Computed values

Compound & Symmetry & System & Theory & Energy of formation [eV] \\
\hline
GaAlN2 & Cm & neutral Ga vacancy (site 1 of 3), 36-atom cell, from the pure elements & r²SCAN & 7.5 \\
trilithium tantalate (Li$_3$TaO$_4$) & Pmn2$_1$, No. 31 & neutral $\mathrm{V_{Ta}}$ center, 32-atom cell, from the pure elements & SevenNet-l3i5+D3(BJ) (machine-learned potential) & 14.2 \\